Computed values

1. Cr20O29S (space group C2, no. 5): r²SCAN+U bulk elastic modulus 223 GPa
2. Be4AlSbTe4 (space group R3m, no. 160): r²SCAN+rVV10 formation energy from the elements -0.38 eV per atom
3. cinnabar-type HgSe (space group P3_221, no. 154), temperature: 600, bands: hse06, carriers: electrons, doping: 19: strained cells' stresses (r²SCAN+rVV10) longitudinal modulus M passed to AMSET 44 GPa
4. Be2GeO4 (space group I-42d, no. 122): DFT-r2SCAN ρ 4.24 g/cm³, decomposition energy (negative if stable) 64 meV per atom, cohesive energy of the solid 5.69 eV per atom [observed: Be2GeO4 (R-3): density 3.868 g/cm³]
5. Ca3PbSe4 (space group I4/mmm, no. 139): r²SCAN+rVV10 formation energy from the elements -1.91 eV per atom
6. KAuO2 (space group Cmce, no. 64): Boltzmann equation in r²SCAN Wigner coherence term as a fraction of the total lattice thermal conductivity at 300 K (r2SCAN, Boltzmann transport) 7.45 %, lattice thermal conductivity anisotropy κ_max/κ_min at 300 K (r2SCAN) 2.4, r2SCAN phonon thermal conductivity κph in the direction of poorest heat conduction at 300 K 1.64 W m-1 K-1, mean relative phonon linewidth at 300 K (r2SCAN) 2.8 %, direction-averaged lattice contribution to the thermal conductivity at 300 K from Boltzmann transport theory at the r2SCAN level 2.63 W m-1 K-1
7. 27R-SiC: DFT-r2SCAN high-frequency dielectric constant 6.62, minimum optical phonon frequency at q = 0 103 cm⁻¹, highest Γ-point phonon frequency including LO–TO splitting 978 cm⁻¹, average frequency of the IR-active modes 796 cm⁻¹ [observed: SiC (3C, F-43m): electronic permittivity 6.38 (infrared transmission)]
8. Pb2Ce2N2Se3 (space group R-3m, no. 166), temperature: 600, bands: hse06, carriers: electrons, doping: 19: r²SCAN's bands fitted to HSE06's (with spin-orbit coupling) SOC-included HSE06 gap of the input bands 0.97 eV
9. chalcopyrite Ga0.5Al0.5As: DFT-HSE06 calculated VBM–CBM gap 2.08 eV
10. ordered ScGa0.5Al2.5 (space group I4mm, no. 107): DFT-r2SCAN formation energy from the elements -0.44 eV per atom
11. POF3 (space group P-3m1): BSE on r²SCAN X-ray linear dichroism (XLD) at the oxygen K edge 6.53 Mb, BSE depth of the lowest-energy O K-edge XAS peak below the CBM 4.1 eV
12. LaB3O6 (space group C2): DFT-r2SCAN formation energy from the elements -2.93 eV per atom
13. MgRuN2 (space group Pna2_1, no. 33), (100) slab: DFT-r2SCAN work function φ 3.71 eV
14. LaMg5Sb9Se9S11 (space group Cm): DFT-r2SCAN ρ 4.06 g/cm³, decomposition energy (negative if stable) 50 meV per atom, cohesive energy of the solid 3.39 eV per atom
15. IrTe2 (space group Pnma, no. 62): DFT-r2SCAN width of the energy window where the principal components of Re ε differ in sign 0.16 eV, C*ab 1, CIELAB lightness 78, a* -1, b* color value (+ yellow, − blue) -1, minimum ħω_p over polarizations 0.89 eV
16. AgRh2Ir3Sb4Te2Se6 (space group P3, no. 143): r²SCAN+rVV10 atomic volume 20.8 Å3/atom